CuV3O8 (P-1) by r²SCAN => calculated band gap 0.43 eV
AlCu2Zn (P-3m1) by PBEsol => density 6.80 g/cm³, states at Fermi level 0.23 per eV per atom
GdLu3O6 (Pm) by Boltzmann equation in r2SCAN => share of the lattice thermal conductivity that is tunnelling between modes at 300 K by the Boltzmann equation in r2SCAN 11.43 %, mean width of the phonons, as a share of their frequency, at 300 K by the Boltzmann equation in r2SCAN 2.74 %
AlB2 (R-3m) by r²SCAN => volume 9.0 Å³/atom
antimony telluroiodide (C2/m) by DD-RSH-CAM with spin-orbit coupling => calculated excess of the least direct gap over the band gap by DD-RSH-CAM 0.36 eV
HfK2O6Re (R-3m) by r2SCAN+rVV10 (remark: the magnetic order is undecided) => net magnetic moment 0.10 μB/atom
C2TeZr3 (P63/mmc), spin-orbit: if heavy by Ziman's formula (on r2SCAN's electron-phonon coupling, with PBEsol's spin-orbit correction) => rise of the phonon-limited resistivity with temperature at 300 K in r2SCAN, with any correction for spin-orbit coupling 0.432 % per K
AlGa2O4 (R3m) by r²SCAN => net magnetic moment 0.00 μB/atom
In4GeTe5 (I4/m), (130) surface by r2SCAN+rVV10 => work function 4.43 eV
AlFS(101) surface (I-4m2) by r²SCAN (remark: may be polar) => surface energy 0.63 J/m2
RbMoBr4 (P21/c) by r²SCAN => shear modulus 6 GPa, Young's modulus 16 GPa
C3Hf2Mo2(201) surface (C2/m) by r²SCAN => surface energy 2.34 J/m2